Simulation summary

strontium platinum antimonide (SrPt2Sb2) in #129 / HSE06 / computed band gap 0.00 eV [measured: SrPt2Sb2 (phase not stated): band gap = 0 eV (a metal, no gap)]
CrI2Br in #12 / r2SCAN+U+rVV10 / hole mass 4° off [101] 0.70 m₀ / m_h* (∥ b) 0.93 m₀ / hole mass 5° off [10−1] 6.5 m₀
calcium plutonium fluoride (CaPu2F11) in #72 / r2SCAN+U / Pu–F nearest-neighbor distance 2.11 Å / Ca–F nearest-neighbor distance 2.36 Å
yttrium palladium silicide (Y2PdSi3) in #44 / r2SCAN / reflectance at 450 nm 48 % / reflectance at 550 nm 45 % / reflectance at 633 nm 46 % / reflectance at 650 nm 47 %
distorted trirutile Ta2CrO6 / r2SCAN+U / Ta–O nearest-neighbor distance 1.95 Å / Cr–O nearest-neighbor distance 2.05 Å
Ac-U-Ru compound AcURu2 in #166 / r2SCAN / ε_2 at 0.5 eV excluding the intraband (Drude) term 32 / ε_2 at 0.75 eV excluding the intraband (Drude) term 35 / ε_2 at 1 eV excluding the intraband (Drude) term 37 / ε_2 at 1.25 eV excluding the intraband (Drude) term 36 / ε_2 at 1.5 eV excluding the intraband (Drude) term 33 / ε_2 at 2 eV excluding the intraband (Drude) term 31
Zr-Cu-Au compound Zr2CuAu in #99 / r2SCAN / absorption cross section per unit volume of a small sphere in water from 400 to 700 nm 11 μm²/μm³ / absorption cross section per unit volume of a small sphere in water from 700 to 1350 nm 4.7 μm²/μm³
NaLiO in P4/nmm / r2SCAN shifted to the HSE06 gap / direct absorption onset at α = 1 μm⁻¹ 5.11 eV / computed E_onset − E_g 0.01 eV / direct absorption onset at α = 10 μm⁻¹ 5.51 eV / α_dir(589 nm) 0.00 per μm / theoretical maximum power conversion efficiency of a 0.5 μm thick solar cell from direct absorption 0.0 %
Gd-Ni-Al compound GdNiAl2 in #63 / r2SCAN / elastic stiffness C44 56.1 GPa / elastic stiffness C55 98.2 GPa / elastic stiffness C66 46.5 GPa
Sr3Pt7Ga2 in R-3m / r2SCAN / mean Sr Bader volume 17.3 Å^3 / mean Pt Bader volume 22.1 Å^3 / mean Ga Bader volume 12.1 Å^3
Sc-Ag-In compound Sc3AgIn2 in #123 / r2SCAN / bulk modulus K 77 GPa
ZrNa2GeTe4 in #10 / r2SCAN + spin-orbit coupling / valence-band spin splitting Δ_v 0.00 meV / α (VB spin splitting) 0.00 eV Å / conduction-electron spin splitting 0.00 meV / conduction-band spin-splitting coefficient α 0.00 eV Å
francium copper fluoride (FrCuF3) in #140 / r2SCAN / E(VB) − E(VB−1) in the spin channel of the valence-band maximum 0.15 eV
Fe2Ba2P2N in #12 / r2SCAN / electric field gradient (EFG) V_zz at barium nuclei -1.30 ×10²¹ V/m² / EFG asymmetry parameter η at the Ba site 0.43 / Ba NQCC (absolute value) 7.40 MHz / frequency of the uppermost Ba NQR line 3.82 MHz / electric field gradient (EFG) V_zz at iron nuclei 3.17 ×10²¹ V/m² / EFG asymmetry parameter η at the Fe site 0.48
magnesium iron niobium oxide (Mg2FeNbO6) in #146 / r2SCAN+U / mean combined spin moment of each Fe atom and the polarization it induces 5 μ_B
Li5BrO6 in #12 / r2SCAN / mean Li Bader volume 2.9 Å^3 / mean Br Bader volume 7.0 Å^3 / mean O Bader volume 13.3 Å^3